First-principles data

Crystal	Case	Theory	Remark	Result
a-InGaZnO4	O atom (bonded to 1 Ga and 3 Zn; 3.55 Å from the defect) at an O vacancy holding two H (charge +2; as one H on metal and a hydroxyl; the missing O was bonded to 3 In and 1 Ga; nearest metals In at 2.1 Å, In at 2.2 Å, Ga at 2.3 Å, In at 2.4 Å and Ga at 3.4 Å)	LAK on r2SCAN geometries	such values missed their lab check; a learned potential made the glass	quadrupole coupling C_Q of ¹⁷O 3.79 MHz
CH3CHCH/C54-TiSi2(131) (Si/Ti-terminated, axis convention a < b < c)	-	r2SCAN+rVV10//rev-vdW-DF2	the same calculation in rev-vdW-DF2 missed its lab check	formation energy (against CH4(g) and H2(g)) 1.95 eV
clean RuAl(110) surface	C atom (in C3H9OSi; bonded to 3 H and Si; one of 3 alike) of reacted SiMe3(OMe) (split into C3H9OSi (on Al and Ru) and CH3 (on Al and Ru)), surface coverage 1.00 nm⁻²	RPBE ΔSCF on r2SCAN+rVV10 geometries	not checked against measurements; other products may be lower; the hole is probably overscreened in this small cell	core-level C 1s binding-energy shift (relative to C bonded to 3 H and Si in gaseous SiMe3(OMe), after adding the adsorbate-free surface's work function) -0.90 eV
vacuum-separated HfO2 (101) slab containing 8 cation planes and constructed from the non-centrosymmetric orthorhombic structure (space group Pca2_1)	polar axis c, with 1 × (O²⁻ added on the positive face and O²⁻ taken off on the negative face) per 36 Å² cell	r2SCAN on r2SCAN+rVV10 geometries	not checked against measurements; includes the effect of the field from its faces' net charge	excess energy per surface area (mean of both faces, relative to the crystal) 1.986 J/m²; energy relative to the bulk monoclinic (P21/c) phase 625.7 meV per cation; energy change from the bare film (per pair of charges put on the faces, negative if favorable) -0.508 eV